trigonal TiSiC2 (P3m1, #156), at 9 GPa by r2SCAN meta-GGA (remark: without LO-TO splitting) → highest phonon wavenumber at q = 0 (without LO–TO splitting) 781 cm-1